Computed values

Calculations on the point defect Ag_i in c-BAs with hybrid DFT (HSE06) (remark: a lower state may be missing; this method missed its lab check) yield a highest stable charge of 1 e and a lowest stable charge of 0.00 e.

Calculations on an In atom (with a share of the trapped electrons; neighbours O at 2.07, 2.13 and 2.21 Å; nearest metal In at 2.84 Å; 1.78 Å from the defect) at an O vacancy with one H 4.2 Å away (charge -1; as H on metal; the missing O was bonded to 2 In and 1 Zn; the metals nearest to the vacant site are In at 1.6 Å, In at 1.8 Å, Zn at 2.2 Å, Zn at 2.6 Å and In at 3.4 Å) in reduced-density amorphous InGaZnO4 (ρ = 5.24 g cm⁻³) with LAK on r²SCAN geometries (remark: such values missed their lab check, which had only other elements; a learned potential made the glass; metals trap two of the electrons, and in HSE06 such forms are almost never as stable as charge +1) yield a quadrupole coupling C_Q of ¹¹⁵In of 205 MHz and a field-gradient asymmetry η of 0.68.

Calculations on gaseous RuBr3 (name: ruthenium tribromide) with binary-encounter-Bethe (BEB) theory on G0W0 levels//ωB97X-D3(BJ) (remark: not checked against measurements) yield an electron-impact ionization rate coefficient (Maxwellian electrons, kT = 2 eV) of 6.2e-16 m³/s, an electron-impact ionization rate coefficient (Maxwellian electrons, kT = 3 eV) of 5e-15 m³/s, an electron-impact ionization rate coefficient (Maxwellian electrons, kT = 5 eV) of 3.1e-14 m³/s and an electron-impact ionization rate coefficient (Maxwellian electrons, kT = 10 eV) of 1.5e-13 m³/s.

Calculations on an O atom (bonded to 1 In, 2 Ga and 1 Zn; 2.58 Å from the defect) at an O vacancy (charge 0; the missing O was bonded to 2 In, 1 Ga and 1 Zn; nearest metals In at 1.9 Å, Ga at 2.2 Å, Zn at 2.4 Å, In at 2.8 Å and Ga at 3.5 Å) in a-In–Ga–Zn–O with cation ratio In:Ga:Zn = 2:3:1 with HSE06 on r²SCAN geometries (remark: such values missed their lab check; a learned potential made the glass) yield a quadrupole coupling C_Q of ¹⁷O of -1.76 MHz.

With rev-vdW-DF2, we obtain for a bilayer of GaSe-type In2SeTe (Se-In-In-Te from the bottom) midway between AbbA BccB and AbbA CaaC stacking (sites lettered from the bottom, anions in capitals) (remark: not checked against measurements; sensitive to the choice of valence shells) an energy relative to AbbA BccB stacking of 25.46 meV per unit cell and an interlayer spacing between the facing atomic planes of 3.262 Å.

Calculations on the step H2O* → OH* + H* on DMBD-precovered Ru(0001) (1.3 DMBD/nm²) (1.59 nm² cell, dmbd: 2,3-dimethylbutadiene) with optB88-vdW//rev-vdW-DF2 (remark: the same calculation in rev-vdW-DF2 missed its lab check on clean surfaces' barriers; the clean surface's cell may differ in width) yield an energy of the transition state less that on the clean surface, both relative to the gas of -0.03 eV.

With ωB97M-V/SMD//B3LYP-D4, we obtain for the aqueous cleavage of the Si-N bond of SiF3-N(SiH3)2 (a cluster model of silicon nitride) by HF (4 further explicit waters, etchant at 1 mol/L, associative path) (remark: this method missed its lab check) an electronic energy of the third intermediate relative to the separated reactants (adduct) of -110.3 kJ/mol, an electronic energy of the fourth transition state relative to the separated reactants (Si-N breaks) of -86.7 kJ/mol and an electronic energy of the product complex relative to the separated reactants of -97.0 kJ/mol.

With transition-state theory on HSE06-D3(BJ)//r²SCAN+rVV10, we obtain for the etch step CHF3(g) → CF2 (near the surface, with no covalent bond to it) + F (on 1 Al) + H (on 1 O) (CHF3 breaking its C-F bond) on amorphous-phase Al2O3 with a clean, unfunctionalized surface (1.11 nm² cell) (remark: not checked against measurements; one patch of a glass that a learned potential made; other bonds change too) a log10 of the rate of crossing the barrier in s⁻¹ (from the gas at 1 Torr, per free site, 25 °C) of 0.3, a log10 of the rate of crossing the barrier in s⁻¹ (from the gas at 1 Torr, per free site, 250 °C) of 0.9, a log10 of the rate of crossing the barrier in s⁻¹ (from the gas at 1 Torr, per free site, 600 °C) of 1.6, a log10 of the rate constant of crossing the barrier in s⁻¹ (from the adsorbed state, 25 °C) of 3.5, a log10 of the rate constant of crossing the barrier in s⁻¹ (from the adsorbed state, 250 °C) of 7.5 and a log10 of the rate constant of crossing the barrier in s⁻¹ (from the adsorbed state, 600 °C) of 9.7.

Calculations on IrCl3 adsorbed on Si-terminated IrSi(011) (axes b < a < c) precovered with 19.1 Ir per nm² (1.57 nm² cell) with rev-vdW-DF2 (remark: the surface itself rearranges; an adsorbed state may be short-lived; it may split as it lands) yield a shortest bond from adsorbate Ir to surface Ir of 2.59 Å, a shortest bond from adsorbate Cl to surface Ir of 2.33 Å and a longest Ir-Cl bond length within the adsorbate of 2.52 Å.

Calculations on a C atom (in a molecule with no bond to the surface; bonded to 2 H and 2 C) of intact adsorbed Si(nPr)(OMe)3 on β-Si3N4(0001) with 6.0 NH2 and 6.0 NH per nm² (coverage 0.67 per nm²) with r²SCAN+rVV10 yield a bond length C-H of 1.10 Å, a shortest bond length C-C of 1.52 Å, a longest bond length C-C of 1.53 Å and a height above the adsorbate-free surface's top heavy atom of 3.2 Å.

With HSE06 on r²SCAN geometries, we obtain for the recoil ejection of H from the surface of hydrogen-terminated silicon (110) surface (one H per topmost atom) after uptake of 4.8 HCl per square nanometer (kick along the outward normal to the H atom, which has 1 H-Si bond to the surface and lies 0.81 Å below the highest atom, 1.25 nm² cell at 0 K) (remark: the same calculation in r2SCAN missed its lab check on differences between elements' cohesive energies) a frozen-atom removal energy (to take neutral H far away with every atom frozen) of 3.78 eV.

Calculations on the Fe_Ga–In_Ga pair in GaN (charge 0, spin 5/2, about Cs symmetry, nucleus: Fe with 4 N at 1.95 to 1.98 Å, part of the defect and with the most spin) with DD-PBE0 on HSE06 geometries (remark: transition-metal guests' couplings missed their lab check; the orbital term is left out, and may be large) yield an isotropic ⁵⁷Fe hyperfine coupling a of -14.6 MHz and an axial ⁵⁷Fe hyperfine coupling b (A∥ = a + 2b) of -0.10 MHz.

With r²SCAN ΔSCF on HSE06 geometries, we obtain for an Al atom (bonded to 5 O at 1.79 to 2.12 Å; bonded to the added O; 2.7 Å into the amorphous Al2O3 from the interface) at interstitial O (charge 0; 2.9 Å into the amorphous Al2O3 from the interface) in a stack of Al2O3 on InGa3Zn2O8 (both amorphous) (remark: atoms' shifts narrowly missed their lab check; one small model of the interface; includes a wider rearrangement of the stack; the frozen core made Al's shifts 12% off in test molecules) a core-level Al 2p binding-energy shift (relative to the same atom without the defect) of -0.06 eV.

Calculations on Ta on Hf's site next to interstitial N in monoclinic HfO2 (space group P21/c) (charge -3, spin 1/2, about C1 symmetry, nucleus: O with 3 Hf at 2.04 to 2.19 Å, part of the defect, 3.21 Å from the atom with the most spin) with hybrid DFT (HSE06) yield a principal ¹⁷O hyperfine value (smallest in size) of -4.13 MHz, a principal ¹⁷O hyperfine value (middle in size) of -4.64 MHz, a principal ¹⁷O hyperfine value (largest in size) of -17.6 MHz and a core-polarization part of the isotropic ¹⁷O hyperfine coupling of 3.44 MHz.

Calculations on the reactant complex (RC) for the ligand-exchange reaction ScBr3 + SiH2I2 → ScBr2I + SiH2BrI in the gas phase (singlet) with r²SCAN-D4//ωB97X-D3(BJ) (remark: not checked against measurements) yield an enthalpy at 298 K relative to the separated reactants of -67.6 kJ/mol.

With LAK on r²SCAN geometries, we obtain for MgZnO2 in space group Pmc2₁ with 3.12% Sn substitution on the Zn sublattice, 6.6×10²⁰ cm⁻³ (ordered alloy, periodic array of neutral dopants, at the undoped r2SCAN lattice, no spin-orbit coupling) (remark: not checked against measurements) a shift of the valence band edge on doping (aligned at the host's cores) of -0.014 eV, a spectral weight kept by the valence band edge of 95 % and a share of the valence band edge on Sn of 0.0 %.

With HSE06 on r²SCAN geometries, we obtain for an O atom (bonded to 1 In and 4 Zn; 3.63 Å from the defect) at an O vacancy holding one H (charge +1; as H on metal; the missing O was bonded to 2 In and 2 Zn; nearest metals Zn at 1.9 Å, In at 2.2 Å, In at 2.4 Å, Zn at 2.7 Å and Zn at 3.6 Å) in non-crystalline In-Zn oxide of metal composition In:Zn = 1:5 (remark: such values missed their lab check; a learned potential made the glass; the sign means little, as η is near 1) a quadrupole coupling C_Q of ¹⁷O of 2.78 MHz.

With TASK, we obtain for a vacant Ga site holding 2 added H near the interface between amorphous Al2O3 and the amorphous InGaZnO4 beneath it (2.2 Å into the amorphous InGaZnO4 from interface 1) (remark: one site in one model; the glass itself may hold the carrier; the passivant doesn't stay bonded at the defect; includes a wider rearrangement of the stack; an unsure charge correction; the same calculation in HSE06 missed its lab check) a transition level above valence band of amorphous InGaZnO4 (+1/-1) of 0.29 eV.

Calculations on the band of the skeletal bend at N bonded to two C, Hf and Mg (mixed with the Hf-N stretch of N bonded to two C, Hf and Mg; one mode per cell) at the reacting site after the step Mg-O-H* + Hf(NMe2)4 → Mg-O-Hf(NMe2)3* + HNMe2 (earlier: MgCp2 binds at O-H and loses Cp as CpH, then H2O replaces the grafted group's Cp with OH, releasing CpH) on α-cristobalite SiO2(101) with 4.9 single silanols per nm² (1.6 nm² cell) with r²SCAN+rVV10 (remark: the product may have lower forms) yield a share of the named motion in the band of 27 %.

Calculations on a 3-atom Re cluster on bare β-Mo2N(001) (lowest flat-lying form) with DFT (PBEsol) yield a shortest Re-Re distance within the cluster of 2.46 Å, a shortest distance to a surface N atom of 1.93 Å, a net Bader charge on the cluster of -0.64 e, a net Hirshfeld spin moment on the cluster of 0.0 μB and an adhesion energy against the free cluster frozen in this shape (positive if bound) of 13.57 eV.

With RPBE, we obtain for silicon diffusion along the Σ=13 (510)[001] symmetric tilt boundary of body-centred cubic Mo (remark: the same calculation in r2SCAN missed its lab check) an energy of the substitutional Si above the most stable state of Si there of 0.03 eV, an energy of the pair of substitutional Si and a vacancy on Mo sites above the most stable state of Si there of 0.81 eV and an energy of the Si interstitial or interstitialcy above the most stable state of Si there of 0.00 eV.

Calculations on the point defect Re_Mg in MgO (charge -1, no free-carrier scattering, 1e20 defects/cm³) with HSE06 (partly with r²SCAN force constants) + T-matrix and Boltzmann transport (remark: the same calculation in r2SCAN missed its lab check on dopants that give free carriers) yield a mean phonon-defect scattering rate from the mass change alone (2 THz) of 10 ns⁻¹, a mean phonon-defect scattering rate from the mass change alone (3 THz) of 430 ns⁻¹, a mean phonon-defect scattering rate from the mass change alone (4 THz) of 200 ns⁻¹, a mean phonon-defect scattering rate from the mass change alone (6 THz) of 47 ns⁻¹, a mean phonon-defect scattering rate from the mass change alone (8 THz) of 27 ns⁻¹ and a mean phonon-defect scattering rate from the mass change alone (12 THz) of 22 ns⁻¹.

Calculations on SiH3 adsorbed on Si-terminated CoSi2(111) precovered with 5.4 CH3 per nm² (1.12 nm² cell) with rev-vdW-DF2 (remark: the surface itself rearranges) yield a shortest bond from adsorbate Si to surface Co of 2.21 Å, a shortest bond from adsorbate Si to surface Si of 2.51 Å, a shortest bond from adsorbate H to surface Si of 1.71 Å and a longest Si-H bond length within the adsorbate of 1.72 Å.

Calculations on the point defect Mg_C in 3C-SiC (space group #216) (neutral, Mg relaxed off the site, like an interstitial beside a vacancy) with PBEsol (partly with r²SCAN force constants) + T-matrix (remark: not checked against measurements; from a small supercell, whose images affect the defect strongly) yield a lowest resonant phonon-scattering frequency (sharp or broad, from the scattering phase shifts) of 4.4 THz.